dried a-SiO₂ with strained, exposed Si sites and 1.4 free OH/nm², reaction Mo(PhEt)2 → Mo(PhEt)* + PhEt (with further changes of bonds; Mo(PhEt)2 = bis(ethylbenzene)molybdenum), 1.45 nm² supercell, gas pressure 10 Pa
functional: transition-state theory on r2SCAN+rVV10
remark: not checked against measurements; one patch of a glass that a learned potential made; other bonds change too; the slab has a lower form
activation energy from the local Arrhenius slope for gaseous product desorption at 250 °C: 0.61 eV
log10 of the prefactor of desorption of the gaseous product in s⁻¹ at 250 °C: 18.1
log10(k_des/s⁻¹) of the gaseous product at 250 °C: 12.3

bare ruthenium(0001), reaction Hf(NMe2)4 → Hf(NMe2)3* + NMe2* (Hf(NMe2)4 = tetrakis(dimethylamido)hafnium) at a full inhibitor layer of butylsilane (bound by SiH3(nBu) → SiC4H10* + H2; 6.3 per nm²), 1.57 nm² supercell, gas pressure 10 Pa
functional: transition-state theory on r2SCAN+rVV10
remark: not checked against measurements; a surface atom is drawn up, over an unknown barrier; from a constrained structure, not a true saddle; its electronic state is in doubt; the inhibitors move aside, over an unknown barrier; the reference layer relaxed to a lower form; with estimated vibrations
Arrhenius activation energy referenced to the adsorbed state at 250 °C: 6.85 eV
lg(A/s⁻¹) for the forward reaction of the adsorbed reactant, T = 250 °C: 8.6
log10 of the first-order rate constant for reaction of the adsorbed species, in s⁻¹, at 250 °C: -57.4
base-10 logarithm of the reactive sticking coefficient, 250 °C: -71.2

TiN(111) with a complete layer of O on the next layer's N sites and H on every third O, carrying the product of O-H* + WF₆ → O-WF₅* + HF, H2 adsorbed, 0.93 nm² supercell
functional: transition-state theory on rev-vdW-DF2//r2SCAN+rVV10
remark: not checked against measurements
Arrhenius parameter E_a of molecular desorption at 250 °C: 0.01 eV
decadic logarithm of the molecular desorption rate constant in s⁻¹ at 150 °C: 12.2
decadic logarithm of the molecular desorption rate constant in s⁻¹ at 250 °C: 12.2
decadic logarithm of the molecular desorption rate constant in s⁻¹ at 350 °C: 12.2
decadic logarithm of the molecular desorption rate constant in s⁻¹ at 450 °C: 12.2

non-crystalline HfO₂ with 6.7 surface OH groups per square nanometer, reaction O-H* + ZrCp(NMe2)3 → O-Zr(C5H5)(NMe2)2* + HNMe2 (ZrCp(NMe2)3 = (cyclopentadienyl)tris(dimethylamido)zirconium) at a full inhibitor layer of (dimethylamino)trimethylsilane (bound by SiMe3(NMe2) + H* → SiC3H9* + C2H7N; 2.5 per nm²), 1.19 nm² supercell, gas pressure 10 Pa
functional: transition-state theory on ωB97M-V//r2SCAN+rVV10
remark: not checked against measurements; a surface atom is drawn up, over an unknown barrier; an unconfirmed saddle; one patch of a glass that a learned potential made; other bonds change too; with estimated vibrations
log10 of the net turnover frequency in s⁻¹ at 150 °C, neglecting competing reactions: -20.2
log10 of the net turnover frequency in s⁻¹ at 250 °C, neglecting competing reactions: -17.4
log10 of the net turnover frequency in s⁻¹ at 350 °C, neglecting competing reactions: -15.4

bare W(110), reaction Mo(PhEt)2 → C16H19Mo* + H* (by C-H scission; Mo(PhEt)2 = bis(ethylbenzene)molybdenum) at a full inhibitor layer of butanethiol (bound by BuSH → C4H9S* + ½ H2; 6.1 per nm²), less one molecule per cell,, 1.48 nm² cell, gas at 10 Pa
functional: transition-state theory on optB88-vdW//r2SCAN+rVV10
remark: not checked against measurements; a structure isn't fully relaxed; an unconfirmed saddle; the reference layer relaxed to a lower form; with estimated vibrations
base-10 logarithm of the reactive sticking coefficient, 250 °C: -13.7

bare Cu(111), reaction RuCpEt(CO)2 → Ru(C5H5)Et(CO)* + CO* (RuCpEt(CO)2 = dicarbonyl(cyclopentadienyl)(ethyl)ruthenium) at a full inhibitor layer of aniline (bound by aniline → C6H6N* + ½ H2; 5.4 per nm²), 1.48 nm² cell, gas at 10 Pa
functional: transition-state theory on rev-vdW-DF2//r2SCAN+rVV10
remark: not checked against measurements; a structure isn't fully relaxed; a surface atom is drawn up, over an unknown barrier; from a constrained structure, not a true saddle; its electronic state is in doubt; the final products' energy is unknown; with estimated vibrations
log10 of the net turnover frequency in s⁻¹ at 150 °C, neglecting competing reactions: -31.4
log10 of the net turnover frequency in s⁻¹ at 250 °C, neglecting competing reactions: -25.7
log10 of the net turnover frequency in s⁻¹ at 350 °C, neglecting competing reactions: -21.9